DFT results

rev-vdW-DF2 run on bare tetragonal SrTiO3(001), SrO-ended, ordered monolayer of the phosphonic acid C10H6F17O3P (R-PO(OH)2 → RPO3H* + H*, R = 1H,1H,2H,2H-perfluorodecyl, H* on a surface anion), 1-molecule cell, 3.3 molecules/nm² (remark: not checked against measurements; protons moved, so the layer isn't quite the equation's product; includes a rearrangement of the surface) finished: energy change per molecule on reaction of the gas with the uncoated surface (negative if energy is released) = -3.65 eV, area-normalized reaction energy with respect to the uncoated substrate and the vapor (negative values favorable) = -12.0 eV/nm²
ωB97M-V/C-PCM//B3LYP-D4 run on water-induced Ge–Si bond scission in aqueous Ge(SiH₃)(OH)₂-SiH₃ (a molecular model of SiGe), 2 further explicit waters, in pure water, a second alternative to the lowest path found, direct path with no adduct (remark: this method missed its lab check; ωB97M-V's barriers for Ge and SiGe are far above those from measured etch rates) finished: Gibbs energy of activation at 25 °C taken as the largest increase from the reactants or any preceding minimum = 166.2 kJ/mol
HSE06 run on fluorine substituting for oxygen in amorphous indium gallium zinc oxide (In:Ga:Zn = 2:3:1), O site with nearest neighbors before doping at 1.88 and 2.02 Å (Ga), 2.12 Å (Zn) and 2.22 Å (In), EC − EF = 0, energies referred to ½F₂ and ½O₂ (remark: a learned potential made the glass; not checked against measurements; one site in one model; includes a lasting rearrangement of the glass) finished: E_f (q = +1) = -0.90 eV
optB88-vdW on rev-vdW-DF2 geometries run on hydroxylated rutile SnO2(110), with 4.7 terminal OH and 4.7 bridging OH per nm², ordered monolayer of the silanetriol C6H8O3Si (O-H* + R-Si(OH)3 → O-Si(OH)2R* + H2O, R = phenyl), 2-molecule cell, 4.66 molecules/nm² (remark: this kind of calculation missed its lab check; sensitive to the slab's thickness; such changes were mostly too negative; the silanes aren't cross-linked; includes a rearrangement of the surface; may be far off, as the layer closes the slab's gap) finished: Φ_coated − Φ_uncoated (step in E_vac at zero band bending) = -0.65 eV